{"compound": "K2NaGa3Te6", "space_group": "C2/m", "method": "OFR2", "DOS within ~0.4 eV of E_F [states/eV per atom]": 0.313}
{"compound": "YTaN2O", "space_group": "Pnma", "system": "(100) surface, 11.4 Å film", "method": "DFT-r2SCAN", "E_surf [J m⁻²]": 1.6}
{"compound": "magnesium orthovanadate", "space_group": "Cmce", "system": "vanadium-site Pt (Pt_V), substitution level 1/4", "method": "CAM-B3LYP", "calculated width of the largest electronic gap close to E_F [eV]": 5.719, "calculated HOMO-LUMO gap [eV]": 5.719, "net μ_spin per cell [μB]": 1, "maximum site-projected spin moment [μB]": 0.416, "measured": "undoped Mg3V2O8 (Cmce): optical gap = 3.85 eV (fundamental absorption boundary, optical absorption)"}
{"compound": "Ta4Ru5Zn", "space_group": "P4/mmm", "system": "neutral Zn vacancy, 40-atom cell", "method": "r2SCAN+SOC", "DOS within ~0.4 eV of E_F [states/eV per atom]": 0.768}
{"compound": "lithium aluminum diselenide (0 1 0) surface", "space_group": "Pna21", "system": "film 4.1 angstroms in thickness", "method": "DFT-HSE06", "ionization potential [eV]": 6.7}
{"compound": "Ta5Fe (1 1 0) surface", "space_group": "P4/mmm", "system": "film 4.5 angstroms in thickness", "method": "vdW-DF-cx", "work function Φ [eV]": 4.1}
{"compound": "TiCoSi", "space_group": "P-62m", "method": "DFT-HSE06", "calculated bandgap energy [eV]": 0.0}
{"compound": "La2AgGa2", "space_group": "C2/m", "system": "neutral Ga-on-Ag antisite, 30-atom cell, from the pure elements", "method": "DFT-r2SCAN", "ΔE_f [eV]": -0.7}